Simulation summary

With SOGGA11, we obtain for I1 O6 Sr1 Tl1 in P312 a theoretical band gap of 2.36 eV.